DFT results

- Ag2ZrTe3 (P21/m): r²SCAN+rVV10 computed minimum direct band gap 0.38 eV, computed band gap including spin-orbit coupling 0.34 eV
- F4 O2 Re1 Tl1 (P4̄2₁m, No. 113): r²SCAN+rVV10 computed minimum direct band gap 3.08 eV, computed band gap including spin-orbit coupling 2.89 eV